{"compound": "interstitial C near the interface of nitrided SiO2 on the polar faces of 4H-SiC", "system": "5.5 Å into the amorphous SiO2 from interface 1, the Si face, (0001), of 4H-SiC against nitrided SiO2, bonded to 1 O + 1 Si at charge +2, bonded to 1 O + 2 Si at charge -1", "method": "TASK", "remark": "one site in one model; a metastable level in HSE06; includes a wider rearrangement of the stack; the same calculation in HSE06 missed its lab check", "(+2/+1) charge transition level above the VBM of 4H-SiC [eV]": 0.50}